monoclinic hafnium oxide (space group No. 14), pair made of Sr substituting for Hf and F at an interstitial site (Sr_Hf–F_i) / HSE06 (remark: Sr_Hf–F_i can rearrange into a lower defect; F_i can rearrange into a lower defect) / pair binding energy (positive = bound) for EF = Ev + Eg/2 0.36 eV / pair binding energy (positive = bound) for n-type limit, EF = Ec 0.36 eV
α-quartz SiO2 (space group P3221), As on Si's site next to a vacancy of Si / PBE0 (remark: As_Si–v_Si(-1) has rearranged away from the named sites; the host may rearrange around As_Si–v_Si(-1); the host may rearrange around v_Si(-2)) / pair binding energy (positive = bound) for (As_Si-V_Si)^- from As_Si^+ + V_Si^2- 3.67 eV
HfZrO4 (space group Pc), W on Hf's site next to Y on Hf's site, an ordered alloy / HSE06 / pair binding energy (positive = bound) for (W_Hf-Y_Hf)^+ from W_Hf^2+ + Y_Hf^- 0.44 eV / pair binding energy (positive = bound) for (W_Hf-Y_Hf)^0 from W_Hf^+ + Y_Hf^- 0.25 eV / pair binding energy (positive = bound) for (W_Hf-Y_Hf)^- from W_Hf^0 + Y_Hf^- 0.01 eV / pair binding energy (positive = bound) for (W_Hf-Y_Hf)^2- from W_Hf^- + Y_Hf^- -0.09 eV
m-zirconia, pair made of Hf substituting for Zr and Si substituting for Zr (Hf_Zr–Si_Zr) / r2SCAN / pair binding energy (positive = bound) for (Hf_Zr-Si_Zr)^+ from Hf_Zr^0 + Si_Zr^+ 0.02 eV / pair binding energy (positive = bound) for (Hf_Zr-Si_Zr)^0 from Hf_Zr^0 + Si_Zr^0 0.02 eV / pair binding energy (positive = bound) for (Hf_Zr-Si_Zr)^- from Hf_Zr^0 + Si_Zr^- 0.02 eV
diamond cubic silicon (space group No. 227), pair made of a substitutional Au dopant and a substitutional Ga dopant (Au_Si–Ga_Si) / HSE06 / pair binding energy (positive = bound) for (Au_Si-Ga_Si)^+ from Au_Si^+ + Ga_Si^- + h⁺ 1.26 eV / pair binding energy (positive = bound) for (Au_Si-Ga_Si)^0 from Au_Si^+ + Ga_Si^- 1.05 eV / pair binding energy (positive = bound) for (Au_Si-Ga_Si)^- from Au_Si^0 + Ga_Si^- 0.57 eV / pair binding energy (positive = bound) for (Au_Si-Ga_Si)^2- from Au_Si^- + Ga_Si^- 0.16 eV
wurtzite GaN (space group P63mc), In on Ga's site next to a vacancy of Ga / HSE06 (remark: In_Ga–v_Ga can rearrange into a lower defect) / pair binding energy (positive = bound) for EF = Ev + Eg/2 0.07 eV / pair binding energy (positive = bound) for n-type limit, EF = Ec 0.03 eV / pair binding energy (positive = bound) for neutral defects 0.01 eV
alpha-alumina, pair made of F substituting for O and N substituting for O (F_O–N_O) / HSE06 (remark: F_O–N_O(+4) may not be converged; the host may rearrange around F_O–N_O(+4)) / pair binding energy (positive = bound) for (F_O-N_O)^4+ from F_O^+ + N_O^3+ -0.98 eV
3C-silicon carbide, pair made of a C vacancy and a Si vacancy (V_C–V_Si) / HSE06 (remark: v_Si can rearrange into a lower defect) / pair binding energy (positive = bound) for (V_C-V_Si)^+ from V_C^2+ + V_Si^- 3.24 eV / pair binding energy (positive = bound) for (V_C-V_Si)^0 from V_C^+ + V_Si^- 3.86 eV / pair binding energy (positive = bound) for (V_C-V_Si)^- from V_C^0 + V_Si^- 3.57 eV
β-gallium oxide, pair made of Ti substituting for Ga and a Ga vacancy (Ti_Ga–V_Ga) / HSE06 (remark: v_Ga(+2) can rearrange into a lower defect; the host may rearrange around v_Ga(+2); v_Ga can rearrange into a lower defect) / pair binding energy (positive = bound) for Fermi level at the host's own trapped hole's level -1.46 eV
diamond-cubic Ge (space group Fd-3m), Si on Ge's site next to Sn on Ge's site / r2SCAN / pair binding energy (positive = bound) for (Si_Ge-Sn_Ge)^0 from Si_Ge^0 + Sn_Ge^0 -0.01 eV